DFT results

According to DFT-LDA, the Br_Se defect (site 5 of 5) in ZrPt3Se5Te3 [P3m1, no. 156] (substitution level 1/15) (remark: doubtful: it includes the strain energy of another functional's geometry) has a substitution energy E_sub of -0.53 eV.
At the MACE-MPA-0 (machine-learned potential) level, Ga6As3P2Sb [Cm, no. 8] shows an enthalpy of mixing ΔH_mix from the Cm end members Ga6P5Sb and Ga6As5Sb of 25.35 meV per atom.